| Compound | System | Functional | Remark | Result |
|---|---|---|---|---|
| P at the Σ13 (31-40)[0001] symmetric tilt grain boundary in hcp Ru | one solute atom per 0.83 nm² | DFT-PBEsol | only its sign in r2SCAN was checked against measurements | Rice-Wang change in work of separation per solute atom, solute at its most stable site on either fracture surface (negative if embrittling) -0.88 eV |
| S substituting for Si at the coincidence interface of tetragonal MoSi2(110) with Ta-terminated WC-type TaN(0001) | one solute atom per 0.71 nm², matched at 4:9 surface cells, rotated by 0.1°, TaN strained by 2.8% and 2.5% | RPBE | the same calculation in r2SCAN missed its lab check; an idealized interface, with no sites tried inside the TaN; the conductor would break within itself first | Rice-Wang change in work of separation per solute atom, solute on the TaN fracture surface (negative if embrittling) -3.61 eV |
| Ta at the Σ13 (510)[001] symmetric tilt grain boundary in bcc Mo | 0.76 nm² per solute atom | DFT-PBEsol | only its sign in r2SCAN was checked against measurements | ΔW_sep per solute atom (Rice-Wang), as-cleaved solute site, negative for embrittlement 0.59 eV |
| interstitial F at the metastable form of the coincidence interface of IrAl(110) with O-terminated α-quartz SiO2(0001) | area per solute 1.27 nm², supercell with 10:6 surface cells, rotation angle 0°, in-plane strains in SiO₂ of 1.4% and -0.6% | DFT-PBEsol | the same calculation in r2SCAN missed its lab check; an idealized interface, with no sites tried inside the SiO2; the partner has distorted; the clean interface may be only metastable; the conductor would break within itself first; the fracture surfaces are metastable; the bare oxygen-rich face may have a lower form | Rice-Wang change in work of separation per solute atom, solute on the IrAl fracture surface (negative if embrittling) -1.62 eV |
| Mo-for-Al substitution at the (101)[010] symmetric tilt grain boundary in the θ phase CuAl₂ | 0.92 nm² per solute atom | DFT-PBEsol | not checked against measurements; a lower structure of the clean boundary exists | Rice-Wang change in work of separation per solute atom, solute at its most stable site on either fracture surface (negative if embrittling) 0.34 eV |
| Mg solute at the Σ13 (510)/[001] symmetrical tilt grain boundary of fcc Cu | 0.98 nm² per solute atom | RPBE | only its sign in r2SCAN was checked against measurements | ΔW_sep per solute atom (Rice-Wang), as-cleaved solute site, negative for embrittlement 0.37 eV |
| Cl at the coincidence interface of Ir(111) with Ti(0001) | one solute atom per 1.02 nm², matched at 16:13 surface cells, rotated by 13.9°, Ti strained by 2.7% and 2.7% | DFT (r2SCAN) | this method missed its lab check; an idealized interface, with no sites tried inside the Ti; the interface's composition is only metastable; a lower structure may exist; a lower, rearranged form isn't counted; the conductor would break within itself first | solute-induced change in the work of separation per solute atom in the Rice-Wang model, solute on the Ti side after fracture (negative = embrittling) -6.21 eV; ΔW_sep (solute on the Ti fracture surface) -0.97 J/m2 |
| Zr substituting for Al at the Σ9 (221)[1-10] symmetric tilt grain boundary in CsCl-type NiAl | one solute atom per 0.74 nm² | DFT (r2SCAN) | not checked against measurements; the cut leaves faces that lie above the crystal's plain ones | ΔW_sep per solute atom (Rice-Wang), as-cleaved solute site, negative for embrittlement -0.03 eV; W_sep(segregated) − W_sep(clean), as-cleaved solute position -0.01 J/m2; surface binding energy of the solute with respect to a substitutional site in bulk NiAl, solute left in place on cleavage, negative for binding -1.19 eV |